Calculated properties

compound  symmetry  case  functional  result
Sn3GeSi2N8  Pm  +1.5% uniaxial strain along [010], other dimensions held  DFT-PBE  strain-induced change in total energy 2.776 meV per atom; tension-positive uniaxial stress 4.443 GPa
MnMoN2  P-6m2  +2% biaxial strain in the (11-20) plane  SevenNet-l3i5 (machine-learned potential)  strain-induced change in total energy 12.05 meV per atom; mean in-plane stress (negative in compression) 9.711 GPa